Calculated properties

gaseous ZnMe(OtBu)⁺, doublet, cation of: (tert-butoxo)(methyl)zinc by ωB97X-D3(BJ) -> zinc–carbon distance (centre to ligand) 1.913 angstrom, Zn-O internuclear distance 1.918 angstrom, carbon–zinc–oxygen angle 178 °
acetic acid adsorbed on bare α-quartz SiO2(0001), closed by siloxane bridges, not dissociated, surface concentration 0.70E14 cm-2 by RPA+rSE@PBEsol//r²SCAN+rVV10 (remark: not checked against measurements) -> E_slab+ads − E_slab − E_ads,free -0.34 eV
P at the Σ9 (221)[1-10] symmetric tilt grain boundary in bcc Mo, substituting on the most open Mo site, one solute atom per 0.89 nm² by r2SCAN (remark: this method missed its lab check) -> segregation energy from substitutional solution in bulk molybdenum (negative when the solute is bound) -0.31 eV
single gas-phase pair of neutral P atoms, lowest potential curve found, separated-atom asymptote set to zero by scalar-relativistic Hartree-Fock (remark: not checked against measurements) -> pair potential V(r) at r = 0.125 Å 11352.1 eV, pair potential V(r) at r = 0.15 Å 8317.0 eV, pair potential V(r) at r = 0.2 Å 4831.4 eV, pair potential V(r) at r = 0.25 Å 3039.1 eV, pair potential V(r) at r = 0.3 Å 2049.4 eV, pair potential V(r) at r = 0.35 Å 1472.9 eV
wurtzite-phase Al0.67Sc0.33N (0001) layer between two grounded Ti (0001) contacts, monodomain ordered-alloy slab of 8 cation planes, minority cations forming zigzag chains, hcp Ti strained to be commensurate with the slab by LDA on r²SCAN+rVV10 geometries (remark: the same calculation in r2SCAN+rVV10 missed its lab check; an electrode reconstructed; an interface reacted; includes any change in the interface's bonding) -> n-type SBH difference between polarization states (away from minus toward the electrode) -0.20 eV
gaseous Ti(C5Me5)(OMe)2⁻, singlet, anion of: dimethoxo(pentamethylcyclopentadienyl)titanium by ωB97X-D3(BJ) (remark: a ground state's spin is unsure; more diffuse functions might bind the anion more; the ion is at best metastable) -> net atomic charge of titanium in the Hirshfeld scheme 0.22 e, Hirshfeld charge on the pentamethylcyclopentadienyl ligand -0.50 e, Hirshfeld charge summed over the atoms of a single methoxo ligand -0.36 e
a-InGaZnO4 cooled at a rate of 3 × 10¹² K/s, O atom (bonded to 3 Ga; 2.60 Å from the defect) at interstitial H (charge -1; as a hydroxyl; nearest metals Ga at 2.4 Å, Ga at 2.5 Å, Zn at 2.5 Å, Ga at 2.8 Å and In at 2.8 Å) by r2SCAN (remark: not checked against measurements; a learned potential made the glass; the structure isn't a minimum in HSE06; metals trap two of the electrons, and in HSE06 such forms are almost never as stable as charge +1; includes a lasting rearrangement of the glass; without the cell's charged background, about 0.2 eV higher per unit of positive charge; with the core hole its sign may differ) -> O 1s XPS binding energy shift (initial-state approximation) referenced to the mean of all O sites in the defect-free film 0.12 eV, O 1s BE shift (initial state only, same atom, defective minus pristine) -0.21 eV
the gas-phase dissociation TeCl2 → TeCl + Cl by CCSD(T)//ωB97X-D3(BJ) (remark: not checked against measurements) -> BDE at 0 K 2.50 eV
InGaZnO4:Ti (R3m, 25% substitution on the Ga site, [Ti] = 3.1×10²¹ cm⁻³), crystalline, separate Ga and Zn layers, periodic dopants (q = 0), undoped r2SCAN cell, w/o SOC by r2SCAN (remark: not checked against measurements; dopant states pin the Fermi level, so the carrier count is an estimate) -> electron–dopant coupling strength (RMS matrix element × cell volume, Δk = 1.12 Å⁻¹, 2.69 eV from the CB edge) 40 eV Å³
gas-phase reaction [Nb(OMe)5]2 → 2 Nb(OMe)5 by a collision-limit estimate on PBE0-D3(BJ) (remark: not checked against measurements) -> log10 of the upper-bound first-order rate constant (s⁻¹) in the high-pressure limit at 200 °C 7.7, log10 of the upper-bound first-order rate constant (s⁻¹) in the high-pressure limit at 300 °C 10.1, log10 of the upper-bound first-order rate constant (s⁻¹) in the high-pressure limit at 400 °C 11.7
gas-phase dissociation SiCl2(SMe) → SiCl2 + SMe by ωB97M-V//ωB97X-D3(BJ) (remark: not checked against measurements) -> BDE at 0 K 1.76 eV
zinc-blende GaP, antimony substitutional on phosphorus (SbP), neutral point defects, number density 1·10²⁰ cm⁻³ by PBEsol (partly with r²SCAN force constants) + T-matrix and Boltzmann transport (remark: the same calculation in r2SCAN missed its lab check) -> average phonon-defect relaxation rate 1/τ at 0.5 THz, force-constant change only 0.0016 ns⁻¹, average phonon-defect relaxation rate 1/τ at 1 THz, force-constant change only 0.031 ns⁻¹, average phonon-defect relaxation rate 1/τ at 1.5 THz, force-constant change only 0.27 ns⁻¹, average phonon-defect relaxation rate 1/τ at 2 THz, force-constant change only 2.4 ns⁻¹, average phonon-defect relaxation rate 1/τ at 3 THz, force-constant change only 30 ns⁻¹